DFT results

Task: estimate the CHGNet 0.3.0 (machine-learned potential) result for cubic Ba2RuZnO6 (Fm-3m) (+2% strain applied along the [111] axis) (remark: not the ground state; without LO-TO splitting).
Answer: highest Γ-point phonon frequency 637 cm^-1

Task: estimate the PET-OMAD-S (machine-learned potential) result for orthorhombic ordered W1.5Mo0.5Ru (Cmmm) (remark: without LO-TO splitting).
Answer: highest Γ-point phonon frequency 240 cm^-1

Q: What does TPSSh give for hexagonal KLiTe (P-6m2)?
A: The calculated band gap is 2.93 eV.

Q: What does PBEsol give for cubic Ni2Sn (Fd-3m)?
A: The bulk modulus B_0 is 154 GPa.

Q: What does PET-MAD-S 1.6 (machine-learned potential) give for monoclinic ordered Cd0.5Zn0.5S0.25Te0.5Se0.25 (Pm)?
A: The bulk modulus B_0 is 49 GPa.

Q: What does PBEsol give for LiTaRuGe (F-43m)?
A: The average volume per atom is 13.9 Å³ per atom.

Q: What does vdW-DF3-opt2 give for tetragonal CaSnS2 (P4/nmm) (starting from the P21/m structure)?
A: The average volume per atom is 23.7 Å³ per atom.

Q: What does r2SCAN+SOC give for tetragonal Cu4Si (I4/m)?
A: The electronic density of states near the Fermi level (within about 0.4 eV) is 0.243 states/eV per atom.